{"formula": "ZrTaVO6", "sg": "P42nm", "xc": "r²SCAN+U", "linear pressure coefficient of Eg [meV/GPa]": -6.3, "calculated volume deformation potential of the band gap aV [eV]": 1.39, "calculated direct band gap deformation potential ∂Eg,dir/∂ln V [eV]": 1.39, "volume scaling exponent of the magnetic moment": 0.20, "bulk modulus of elasticity [GPa]": 222}
{"formula": "V5Cr4Ru", "sg": "No. 123", "xc": "DFT (r2SCAN)", "V 3d partial density of states at the Fermi level per eV per V atom": 0.71, "Cr 3d partial density of states at the Fermi level per eV per Cr atom": 0.51, "Ru 4d partial density of states at the Fermi level per eV per Ru atom": 0.24}
{"formula": "Ba2AgZrTe5", "sg": "No. 36", "xc": "r²SCAN+rVV10", "atomic volume [Å3/atom]": 33.4}
{"formula": "ScMgPd4In2", "sg": "R-3m", "xc": "DFT (r2SCAN)", "ρλ along the worst axis [×10⁻¹⁶ Ω m²]": 18.9}